{"compound": "Ru3Si4W", "space_group": "R3, rhombohedral", "system": "+0.75% [11-20]/[1-100] shear strain", "method": "optB88-vdW", "density of states within about 0.2 eV of the Fermi energy [states/eV per atom]": 0.581}
{"compound": "δ′-niobium nitride", "space_group": "P6_3/mmc, hexagonal", "system": "uniaxial strain ∥ [1-100]: +1.5%", "method": "HISS", "density of states within about 0.2 eV of the Fermi energy [states/eV per atom]": 0.114, "E_strain [meV per atom]": 4.436, "applied uniaxial stress (σ > 0 for tension) [GPa]": 9.107}
{"compound": "Hf3Si", "space_group": "I4/mmm, tetragonal", "method": "r²SCAN", "density of states within about 0.2 eV of the Fermi energy [states/eV per atom]": 0.597, "average band velocity magnitude at EF [10⁵ m/s]": 4.035, "unscreened plasma energy averaged over polarisation directions [eV]": 4.076, "free-carrier plasma energy in the ab plane [eV]": 4.390, "c-axis Drude plasma frequency [eV]": 3.362, "directionally averaged resistivity–mean free path product [10⁻¹⁶ Ω m²]": 15.76}
{"compound": "Ni5Sc", "space_group": "F-43m, cubic", "system": "-0.8% (111) biaxial strain", "method": "HSE", "density of states within about 0.2 eV of the Fermi energy [states/eV per atom]": 0.721, "E_strain [meV per atom]": 1.361, "mean biaxial stress (tension positive) [GPa]": -2.466}
{"compound": "Ba2CoCu2O2Se2", "space_group": "I4/mmm, tetragonal", "method": "r2SCAN+SOC", "density of states within about 0.2 eV of the Fermi energy [states/eV per atom]": 0.382, "largest atomic spin magnetic moment [Bohr magnetons]": 2.024, "magnitude of the largest atomic orbital magnetic moment [Bohr magnetons]": 0.106}
{"compound": "GaLaSiY", "space_group": "Amm2, orthorhombic", "method": "SCAN", "density of states within about 0.2 eV of the Fermi energy [states/eV per atom]": 0.742, "average band velocity magnitude at EF [10⁵ m/s]": 2.831}
{"compound": "AlAs2Ga2InN2", "space_group": "Pm, monoclinic", "system": "under an applied pressure of 6 GPa", "method": "HISS", "density of states within about 0.2 eV of the Fermi energy [states/eV per atom]": 0.058}
{"compound": "Pt5Ga", "space_group": "Cmmm", "method": "GGA-PBEsol", "density of states within about 0.2 eV of the Fermi energy [states/eV per atom]": 0.862, "Hill-averaged shear modulus GH [GPa]": 70.91, "Hill-averaged Young's modulus [GPa]": 195.1, "polycrystalline Poisson's ratio ν (Hill average)": 0.375, "speed of sound (longitudinal, polycrystalline) [km s⁻¹]": 4.270, "polycrystalline transverse sound velocity [km s⁻¹]": 1.907}
{"compound": "Ag3O", "space_group": "P-31m, trigonal", "method": "r²SCAN", "density of states within about 0.2 eV of the Fermi energy [states/eV per atom]": 0.136}
{"compound": "WMoIrRu", "space_group": "Pmmm", "method": "LDA", "density of states within about 0.2 eV of the Fermi energy [states/eV per atom]": 0.755, "average band velocity magnitude at EF [10⁵ m/s]": 6.280}
{"compound": "IrMnNbRu", "space_group": "F-43m, cubic", "method": "vdW-DF-cx", "density of states within about 0.2 eV of the Fermi energy [states/eV per atom]": 0.371, "average band velocity magnitude at EF [10⁵ m/s]": 4.094, "spin polarisation near the Fermi level [%]": 24.37, "largest atomic spin magnetic moment [Bohr magnetons]": 3.796}
{"compound": "EuMn2Sb2", "space_group": "P-3m1, trigonal", "method": "GGA-PBEsol", "remark": "not the ground state", "density of states within about 0.2 eV of the Fermi energy [states/eV per atom]": 1.483, "spin polarisation near the Fermi level [%]": -4.67, "largest atomic spin magnetic moment [Bohr magnetons]": 6.733}